1. porous low-k organosilicate glass (SiCOH) with two methyl groups per three Si atoms (simulated as Si27C18O45H54), one H2O molecule, at the transition state in the bottleneck of one simulation cell, centered 2.9 Å from the nearest atom of the unperturbed glass, shortest contact H···O 2.08 Å: r2SCAN+rVV10 (remark: the glass is a bond-switching model; a lower path may be missing) 7th highest harmonic vibrational wavenumber of the guest in the rigid glass 120 cm⁻¹
2. amorphous In-Ga oxide (In:Ga = 3:1), O atom (bonded to 3 In and 1 Ga at 1.82 to 2.41 Å), defect-free, quenched sample 3: r²SCAN (remark: such values missed their lab check; a learned potential made the glass) electric quadrupole coupling constant C_Q of the O-17 nucleus -2.83 MHz, EFG asymmetry parameter η 0.16
3. non-crystalline InGaZnO4 formed by cooling at 270 kelvin per picosecond, Ga atom (bonded to 5 O; 3.73 Å from the defect) at an O vacancy (charge 0; the missing O was bonded to 1 Ga and 2 Zn; nearest metals Ga at 1.5 Å, Zn at 1.7 Å, Zn at 1.9 Å, Ga at 2.7 Å and Ga at 2.7 Å): LAK on r2SCAN geometries (remark: such values missed their lab check; a learned potential made the glass; includes a lasting rearrangement of the glass) ⁷¹Ga QCC (C_Q) 20.4 MHz
4. an As vacancy near the interface of Al2O3 on cation-terminated In0.5Ga0.5As(001), 1.9 Å into the In0.5Ga0.5As from interface 2, the lower cation-terminated (001) face of In0.5Ga0.5As against Al2O3, at a site bonded to 2 Ga + 2 In, Fermi level at the VBM of In0.5Ga0.5As, against grey As: HISS (remark: one site in one model; the defect moves or rebonds away from this site; not checked against measurements) formation energy of the +3 charge state 1.10 eV, formation energy of the +2 charge state 1.64 eV